| Formula | Space group | System | Method | Remark | Result | experiment |
|---|---|---|---|---|---|---|
| Cs3BaBi4O12 | Im-3m, #229 | - | r2SCAN+rVV10 | - | current spin polarisation (positive for majority spin) 0.00 %; root-mean-square Fermi speed ⟨v_F²⟩^(1/2) 8.82 10⁵ m/s; min. plasma freq. over all directions 2.74 eV; resistivity × mean free path (ρλ) 57.4 10⁻¹⁶ Ω m²; ρ_0λ along the optimal transport axis 57.4 10⁻¹⁶ Ω m²; resistivity times electron mean free path along the axis where the product is largest 57.4 10⁻¹⁶ Ω m² | - |
| CuGe2O5 | Pmma, #51 | - | HSE | - | ΔH_f -1.44 eV per atom | - |
| SrMg3Cd2 | P6/mmm, #191 | compare: mixture | RPBE against the same mixture relaxed again | - | RPBE energy relative to the mixture of competing phases 4 meV/atom | - |
| YInSe2 | R-3m, #166 | temperature: 600, bands: hse06, carriers: holes, doping: 19 | phonons at Γ and the response to a field (r2SCAN+rVV10) | - | static dielectric constant used in AMSET 29.8; effective polar optical phonon energy ħω_po 19 meV | - |
| BaZnOS | Cmcm | - | r2SCANh | - | ΔH_f -2.08 eV per atom | - |
| V2C | P42/mnm | (210) surface | r²SCAN | - | surface energy γ 3.02 J/m² | - |
| SrHg4Cd | P-6 | (11-20) surface | r²SCAN | perhaps lowered by a distortion | surface energy γ 0.47 J/m² | - |
| AgScSe2 | R-3m, #166 | temperature: 600, bands: hse06, doping: 21 | Boltzmann transport at a constant relaxation time (r2SCAN's bands fitted to HSE06's, with spin-orbit coupling) | - | thermoelectric power for 10²¹ electrons/cm³ at 600 K assuming a constant relaxation time -163 μV/K; conductivity effective mass m*_c at 600 K for an electron concentration of 10²¹ cm⁻³ 1.25 m_0; N_v*K* (n-type, n = 10²¹ cm⁻³, T = 600 K) 4.6; maximum n-type power factor at 600 K (τ = 10 fs) 60.3 μW/(cm K²); (S²σ)_max for electron doping along the highest-PF axis (CRTA, τ = 10 fs, T = 600 K) 85.5 μW/(cm K²); n-type PF_best/PF_worst at 600 K and the optimal doping for the best axis 7.1 | - |
| SnTaS2 | P6_3/mmc, #194 | - | r2SCAN+rVV10 | - | width of the hyperbolic energy window 0.67 eV; C* 11; L* 70; colour coordinate a* 8; b* value 7; lowest principal plasma energy 2.34 eV | - |
| MgIr3O8 | Cmmm | - | r²SCAN | - | net magnetization 0.00 μ_B/atom | - |
| KNd2AlO5 | I4/mcm, #140 | temperature: 300 | Boltzmann equation in PET-OMat, on a structure that the potential relaxed and DFT didn't | - | MLIP-BTE fraction of phonon thermal conductivity arising from intermode tunneling at 300 K 14.88 %; proportion of heat-carrying phonon scattering due to 4-phonon interactions at 300 K (Peierls-Boltzmann equation, machine-learning force field) 9.3 %; phonon mean free path at which the normalized cumulative κ_L reaches 0.5 (BTE with an MLFF, T = 300 K) 9.3 nm; phonon thermal conductivity along a at 300 K from the BTE with MLIP force constants 2.45 W/(m K); MLIP-based phonon thermal conductivity in the b direction at 300 K from Boltzmann transport theory 2.45 W/(m K); c-axis κ_lat at 300 K from Boltzmann transport with a machine-learned force field 3.19 W/(m K) | - |
| GePoO4 | I4_1/a, #88 | (101) slab | r²SCAN | - | surface energy γ 0.81 J/m² | - |
| CuVF4 | P21/c | - | r²SCAN | - | D_calc 4.63 g cm⁻³; energy relative to the most stable decomposition products 104 meV/atom; cohesive energy per atom 4.56 eV per atom | - |
| Ra4Ba4PtHf7O24 | P-3m1, #164 | - | HSE | - | theoretical energy gap 4.48 eV | - |
| Zn2SiO4 phase III | - | - | HSE | - | ΔH_f -2.17 eV per atom | Zn2SiO4 (willemite, R-3): formation enthalpy = -1584 kJ/mol (298 K) |
| CsTi3Te3 | P6_3/m, #176 | - | r2SCAN+rVV10 | - | average volume per atom 30.9 Å^3/atom | - |